Simulation summary

wurtzite GaN in P63mc, In on Ga's site next to Si on Ga's site, charge +1, C1 symmetry, local vibrational mode: the 4th highest of 7, mainly a stretch of N-Si by r²SCAN (remark: may lie within the host's longitudinal optical band) -> modal KE fraction (N neighbour, 1.79 Å from defect Si) 0.54, fractional contribution of the defect's silicon atom to the kinetic energy of the mode 0.16
3C-SiC, C-on-Si antisite next to Si-site B, 3C polytype, charge +1, Cs symmetry, local vibrational mode: the highest of 6, mainly a stretch of C-C by r²SCAN (remark: the structure may be metastable in r2SCAN) -> fractional contribution of the defect's carbon atom to the kinetic energy of the mode 0.53, squared amplitude of the mode's normalized mass-weighted eigenvector on one C atom 1.50 Å from the defect's C 0.40, displacement angle θ relative to ⟨111⟩ (defect C) 24 °